DFT results

Compound	Case	Method	Remark	Shortest bond length Hf-O [Å]	Longest bond length Hf-O [Å]	Bond length Hf-I (to the adsorbate) [Å]
hydroxylated ($\bar{1}$11) surface of monoclinic HfO$_2$ with 2.3 terminal and 2.3 bridging OH groups per nm²	surface Hf atom (bonded to 6 O, and to I of the adsorbate; 1.8 Å below the adsorbate-free surface's top heavy atom; one of 2 alike) beside intact adsorbed SiI4, coverage 0.76 per nm²	r2SCAN+rVV10	partly dissociated, with a bond stretched by over 18%; at best metastable, as a reacted form is lower	2.02	2.25	3.23